Simulation summary

According to DFT-r2SCAN, Ca3OsN3 (P6_3/m, #176) has a nearest neighbours (Os–N) of 1.86 Å and a nearest neighbours (Ca–N) of 2.47 Å.
At the DFT-r2SCAN level, HfPdZnIn (F-43m) shows a nearest neighbours (Hf–Pd) of 2.83 Å, a nearest neighbours (Hf–Zn) of 2.83 Å and a nearest neighbours (Pd–In) of 2.83 Å.
At the DFT-r2SCAN level, CaCu4Ga (P-6m2, #187) shows a nearest neighbours (Cu–Cu) of 2.48 Å, a nearest neighbours (Cu–Ga) of 2.50 Å and a nearest neighbours (Ca–Cu) of 2.97 Å.
According to r²SCAN+rVV10, HfZrBiSb (P-6m2) has a nearest neighbours (Hf–Sb) of 2.83 Å, a nearest neighbours (Zr–Sb) of 2.86 Å, a nearest neighbours (Hf–Bi) of 3.00 Å and a nearest neighbours (Zr–Bi) of 3.03 Å.
According to r²SCAN+rVV10, FrSrAs (P4/nmm, #129) has a nearest neighbours (Sr–As) of 3.12 Å and a nearest neighbours (Fr–As) of 3.67 Å.
According to DFT-r2SCAN, Ca2Fe2Ge2C (C2/m, #12) has a nearest neighbours (Fe–C) of 1.79 Å, a nearest neighbours (Fe–Ge) of 2.42 Å and a nearest neighbours (Ca–C) of 2.65 Å.
According to DFT-r2SCAN, CrFeRuGa (Imm2, #44) has a nearest neighbours (Cr–Fe) of 2.50 Å, a nearest neighbours (Fe–Ga) of 2.56 Å and a nearest neighbours (Ru–Ga) of 2.62 Å.
At the DFT-r2SCAN level, BaNiCuAl5 (Imm2, #44) shows a nearest neighbours (Ni–Al) of 2.28 Å, a nearest neighbours (Cu–Al) of 2.36 Å and a nearest neighbours (Ba–Cu) of 3.38 Å.
At the DFT-r2SCAN level, Pt3Zn2 (P4/mmm, #123) shows a nearest neighbours (Pt–Zn) of 2.63 Å and a nearest neighbours (Pt–Pt) of 2.82 Å.
According to DFT-r2SCAN, Y6PtSe2S3 (C2/m, #12) has a nearest neighbours (Y–S) of 2.75 Å, a nearest neighbours (Y–Pt) of 2.78 Å and a nearest neighbours (Y–Se) of 2.88 Å.
At the r²SCAN+rVV10 level, Na(NO3)2(O2) (P-1) shows a nearest neighbours (O–O) of 1.17 Å, a nearest neighbours (N–O) of 1.24 Å and a nearest neighbours (Na–O) of 2.36 Å.
At the DFT-r2SCAN level, La3NiSn2 (Pnma, #62) shows a nearest neighbours (Ni–Sn) of 2.75 Å and a nearest neighbours (La–Ni) of 3.04 Å.